DFT results

Q: What does SCAN+rVV10 give for a (100)-oriented slab of PdGa3 (approximately 8 Å thick)?
A: The theoretical energy gap is 0.00 eV.

Q: What does AM05 give for a S atom occupying a Se lattice site (site 3 of 4) in MgPb2Se3 (P-3m1) (substituted fraction x = 1/18) (remark: doubtful: it includes the strain energy of another functional's geometry)?
A: The substitution energy E_sub is 0.07 eV.